{"formula": "ZnCdGeO4", "sg": "Cm", "case": "neutral fluorine interstitial, 28 atoms per supercell, pure elements as reference", "xc": "r2SCAN", "defect formation enthalpy ΔHf [eV]": -0.67}
{"formula": "YScSe2O6F2", "sg": "Pm", "xc": "r2SCAN", "cell volume per atom [Å³ per atom]": 15.5}
{"formula": "MnAl", "sg": "Pm-3m", "case": "(110) surface, 10.3 Å film", "xc": "r2SCAN+rVV10", "density of states N(E) averaged over approximately EF ± 0.2 eV [states/eV per atom]": 0.513, "spin polarization near EF [%]": -28.96, "maximum atom-resolved spin moment [μB]": 3.857}
{"formula": "SnInSb", "sg": "P63mc", "xc": "PBEsol", "calculated band gap [eV]": 0.00}
{"formula": "Ga2HgSe3Te", "sg": "P1", "case": "lithium-on-mercury substitution, on 1 of 5 sublattice sites", "xc": "r2SCAN", "cell length a [Å]": 5.850, "lattice parameter b [Å]": 5.937, "c-axis lattice parameter [Å]": 6.798, "average distance from the dopant site to its 4 nearest neighbors [Å]": 2.603, "atomic volume change ΔΩ/Ω0 [%]": -1.199}
{"formula": "YHOSe", "sg": "P21/m", "xc": "HSE06", "shortest interatomic distance [Å]": 0.969}
{"formula": "Heusler GaCo2Ta", "lab value": "a = 5.923 Å (Cu2MnAl type)", "xc": "PBEsol", "cell length a [Å]": 5.879}
{"formula": "Nb2Cr2C3Si", "sg": "P3m1", "case": "tin-on-silicon substitution (12-fold site), 16.7% Sn-doped", "xc": "r2SCAN", "cell length a [Å]": 3.089, "c-axis lattice parameter [Å]": 22.47, "average distance from the dopant site to its 12 nearest neighbors [Å]": 2.964, "atomic volume change ΔΩ/Ω0 [%]": 1.357}
{"formula": "W4SeS7", "sg": "Cm", "xc": "PET-OMat-S+D3(BJ) (machine-learned potential)", "mixing energy relative to WSe2 and WS2 in the P63/mmc structure [meV/atom]": 0.544}
{"formula": "Al4RhSrSi2", "sg": "P4/mmm", "case": "gallium-on-aluminum substitution, on 1 of 16 sublattice sites", "xc": "r2SCAN", "cell length a [Å]": 4.205, "c-axis lattice parameter [Å]": 8.310, "average distance from the dopant site to its 9 nearest neighbors [Å]": 2.780, "atomic volume change ΔΩ/Ω0 [%]": 0.009}
{"formula": "AuKRbAs", "sg": "Ama2", "case": "(110) surface, 7.3 Å thin film", "xc": "HSE06", "calculated band gap [eV]": 0.00}
{"formula": "Al3PtRu2", "sg": "Cmmm", "xc": "HSE06", "density of states N(E) averaged over approximately EF ± 0.4 eV [states/eV per atom]": 0.178}
{"formula": "Y3Sb2S", "sg": "P-3m1", "case": "(10-10) surface, 14.4 Å thin film", "xc": "r2SCAN+rVV10", "remark": "doubtful", "density of states N(E) averaged over approximately EF ± 0.2 eV [states/eV per atom]": 0.431}
{"formula": "Al3GaSe6", "sg": "Cm", "xc": "PBEsol+D3(BJ)", "remark": "doubtful", "average electron effective mass [m_e]": 0.40}
{"formula": "TlYGeBr6", "case": "(11-20) thin film, ~14 Å thick, indexed on the ordered crystal's axes, outermost Br replaced by I", "xc": "HSE06", "VBM depth below vacuum [eV]": 6.83}
{"formula": "NiMnSTe", "sg": "R3m", "xc": "TASK", "remark": "doubtful", "net magnetic moment μ [μ_B/atom]": 0.91}
{"formula": "Ag2V3S6Te", "sg": "P-62m", "case": "Zn substituting for Ag, 1 in 6", "xc": "OFR2", "density of states N(E) averaged over approximately EF ± 0.4 eV [states/eV per atom]": 0.374}
{"formula": "ScTaO4 (scandium tantalate)", "sg": "P21", "xc": "MACE-MPA-0 (machine-learned potential)", "K0 [GPa]": 203}
{"formula": "AuNa2Rb3Sb2", "sg": "R-3m", "xc": "HSE06", "calculated maximum bandgap in the neighbourhood of the Fermi energy [eV]": 1.379, "calculated E_gap (HOMO-LUMO) [eV]": 1.379}
{"formula": "Bi3In4", "sg": "R-3", "case": "neutral indium vacancy (site 2 of 3), cell size N_atoms = 28", "xc": "r2SCAN", "density of states N(E) averaged over approximately EF ± 0.4 eV [states/eV per atom]": 0.383}
{"formula": "Co6Fe3Mn2Ge", "sg": "Immm", "xc": "PBEsol", "density of states N(E) averaged over approximately EF ± 0.4 eV [states/eV per atom]": 0.634, "spin polarization near EF [%]": -2.12, "maximum atom-resolved spin moment [μB]": 3.056, "mixing energy relative to Mn5Co6Ge and Fe5Co6Ge in the Immm structure [meV/atom]": 3.415}
{"formula": "Hg3BeS4", "sg": "P1", "case": "antimony-on-mercury substitution (site 3 of 3), on 1 of 12 sublattice sites", "xc": "r2SCAN", "ΔE_sub [eV]": 1.36}
{"formula": "RhBa2", "sg": "P-3m1", "case": "(10-10) surface, 15.4 Å thin film", "xc": "r2SCAN", "surface energy σ [J/m²]": 0.42}
{"formula": "Ga4TeS3", "sg": "P3m1", "case": "neutral tellurium antisite on the gallium site (site 4 of 4), cell size N_atoms = 32", "xc": "r2SCAN+D3(BJ)", "mean outward relaxation of the nearest neighbours around the defect [Å]": 0.340, "maximum host-atom displacement Δr_max [Å]": 0.343}